Computed values

Calculations on NH₃(ads) → NH₂(ads) + H(ads) on Rh(211) with 1.7 nm⁻² of preadsorbed hexafluoroacetylacetonate (1.78 nm² cell, hfac: hexafluoroacetylacetonate) with harmonic transition-state theory on r²SCAN+rVV10//rev-vdW-DF2 (remark: the same calculation in rev-vdW-DF2 missed its lab check on clean surfaces' barriers; the layer has a lower arrangement that the search missed; the search may have missed a lower arrangement of the layer; any barrier to entering the layer is left out; the slab's lower magnetic state isn't used) yield a log10 of the reactive sticking probability at 300 °C, assuming no blocking by the layer of 0.0.

With RPBE//r²SCAN+rVV10, we obtain for the reaction MoF6 → MoF5* + F* (dissociative adsorption) on bare Ta(110) (1.23 nm² cell) (remark: not checked against measurements; the path was followed in a higher electronic state) an adsorption energy before reaction, E(adsorbed) − E(separated) of -2.38 eV.

Calculations on a Cl atom (in CH3Cl2Si; bonded to Si, and to Ti of the surface; one of 2 alike) of reacted SiMeCl3 (split into CH3Cl2Si (on Si and Ti) and Cl (on Ti)) on clean C54-TiSi₂(001) (surface coverage 0.64 nm⁻²) with r²SCAN on r²SCAN+rVV10 geometries (remark: the thin slab distorts; the surface is metastable, as it has a lower form; other products may be lower) yield a Bader effective charge of chlorine in the ground state of -0.77 e, an atoms-in-molecules (AIM) charge on Cl with the core vacancy present and its charge counted of -0.11 e and an adsorbate Bader electron gain in the core-hole state (overstates charge transfer) of 0.51.

Calculations on Mn diffusion via vacancies in iridium monosilicide (Pnma) (substitutional on the Ir site, paired with an Ir vacancy, b < a < c setting) with RPBE on r²SCAN geometries (remark: the same calculation in r2SCAN missed its lab check) yield an extrinsic diffusion activation energy (fixed vacancy concentration) of 2.42 eV.

With LAK on r²SCAN geometries, we obtain for an O atom (bonded to 3 Ga and 1 Zn at 1.87 to 2.29 Å) in amorphous indium gallium zinc oxide with an atomic ratio of In:Ga:Zn = 2:3:1 (defect-free, melt-quenched sample 7) (remark: such values missed their lab check; a learned potential made the glass) an oxygen-17 quadrupolar coupling C_Q of 2.26 MHz.

Calculations on Mg diffusion via vacancies in dinickel silicide (Pnma) (substitutional on the Ni site, paired with a Ni vacancy, b < a < c setting) with RPBE on r²SCAN geometries (remark: not checked against measurements) yield a solute–vacancy binding energy (positive = attractive) of 0.27 eV.

With r2SCAN meta-GGA, we obtain for an O atom (bonded to 3 Ga; 2.47 Å from the defect) at interstitial H (charge -1; as H on metal; nearest metals Ga at 1.6 Å, Ga at 2.1 Å, Ga at 2.5 Å, Ga at 3.0 Å and Ga at 3.7 Å) in amorphous GaZnO_x (Ga/Zn = 5/1) (remark: such values missed their lab check; a learned potential made the glass; usually not the lowest form at this charge; includes a lasting rearrangement of the glass) an oxygen-17 quadrupolar coupling C_Q of 5.77 MHz and a quadrupolar asymmetry of 0.17.

With HSE06 on r²SCAN geometries, we obtain for an In atom (bonded to 6 O; 2.70 Å from the defect) at interstitial H (charge +1; as a hydroxyl; nearest metals Zn at 2.4 Å, Ga at 2.4 Å, Zn at 2.6 Å, In at 2.7 Å and Ga at 2.8 Å) in amorphous In-Ga-Zn oxide (In:Ga:Zn = 1:1:4) (remark: such values missed their lab check, which had only other elements; a learned potential made the glass; includes a lasting rearrangement of the glass) a ¹¹⁵In quadrupole coupling C_Q (eQV_zz/h) of -231 MHz.